Computed values

With rev-vdW-DF2, we obtain for an adlayer of Cp on Pt(111) (1.69 nm² cell) (remark: not checked against measurements; a forced packing, past saturation) an integral formation energy per adsorbate at 4.7 nm⁻², CH4(g)/H2(g) references of 5.63 eV.

With RPBE//rev-vdW-DF2, we obtain for CH3OH(ads) → CH2OH(ads) + H(ads) on Ni-terminated δ-Ni2Si(100) (axes b < a < c) (remark: not checked against measurements) a reaction energy E_rxn, non-interacting separate adsorbates of 0.65 eV.

Calculations on the reaction Si-CH3 + H2O → Si-OH + CH4 of one molecule with one Si-CH3 bond in porous organosilicate glass (SiCOH) with two methyl groups to three Si (modelled as Si27C18O45H54) (at one 1.84 Å bond picked for a low transition state, with the attacked Si bonded to 3 O and 1 C, and the leaving C to 3 H and 1 Si at angles of 110°, 111° and 111° to the bond) with r2SCAN+rVV10 (remark: barely checked against measurements; the glass is a bond-switching model; probably about 0.2 eV too low, to judge by coupled cluster on molecules) yield a ΔE‡ relative to the molecule's lowest minimum beside the bond of 1.94 eV.

With optB88-vdW//rev-vdW-DF2, we obtain for surface-bound Si2Cl6 on silicon-terminated TaSi2(10-12) (remark: the same calculation in rev-vdW-DF2 missed its lab check on binding energies) a Gibbs free energy change on adsorption (harmonic) at 200 °C and 10 Pa of 0.64 eV, a Gibbs free energy change on adsorption (harmonic) at 300 °C and 10 Pa of 0.90 eV and a Gibbs free energy change on adsorption (harmonic) at 400 °C and 10 Pa of 1.16 eV.

Calculations on the fourth transition state in the aqueous cleavage of the Si-N bond of Si(NH2)2-NH in the ring Si(NH2)2NH(SiH2NH)2 (a cluster model of silicon nitride) by HF (3 further explicit waters, etchant at 1 mol/L, associative path; at this point: Si-N breaks) with ωB97M-V/SMD//B3LYP-D4 yield a WBI(Si–N_leaving) of 0.20, a charge of the central Si in Knizia's intrinsic atomic orbital scheme of 1.81 e and an IAO partial charge of the leaving nitrogen atom of -0.99 e.

Calculations on Ni-doped Rh Σ5 (310)[001] symmetric tilt grain boundary (fcc) (solute coverage of one atom per 0.91 nm²) with r2SCAN (remark: only its sign was checked against measurements) yield a free-surface minus interface segregation energy per solute atom (Rice-Wang, negative = embrittling), with the most stable site on either fracture surface of -0.25 eV and a change in ideal work of separation per area, solute in its most stable free-surface site on either side of -0.04 J/m2.

Calculations on Sn_W in WSi2 (I4/mmm) with optB86b-vdW on r2SCAN geometries (remark: not checked against measurements; may not be converged with the cell's size) yield a dissolution energy of Sn with elemental bulk Sn and W as reference states of 5.87 eV.

With r2SCAN with semicore states, we obtain for a Ga atom (bonded to 4 O at 1.85 to 1.90 Å) in non-crystalline In–Ga–Zn oxide with [In]:[Ga]:[Zn] = 2:2:1 (defect-free, melt-quenched sample 3) (remark: such values missed their lab check; a learned potential made the glass; the sign means little, as η is near 1) a gallium-71 quadrupolar coupling C_Q of 15.5 MHz.